{"compound": "tetragonal ordered Hf0.5Zr0.5TiP", "space_group": "No. 107", "method": "the bands' velocities (r2SCAN, with PBEsol's spin-orbit correction)", "plasma frequency (r2SCAN, with any SOC correction) [eV]": 3.65}
{"compound": "double perovskite Ca2InTaO6", "system": "(11-3) surface", "method": "r2SCAN", "surface energy γ [J/m^2]": 1.4}
{"compound": "Bi2HgO4", "space_group": "C2/m", "method": "r2SCAN", "incompressibility [GPa]": 37}
{"compound": "Cd2ZnSe3", "space_group": "Imm2", "method": "r2SCAN", "density [g/cm³]": 5.47, "formation energy ΔEcp relative to the most competing phases [meV per atom]": 8}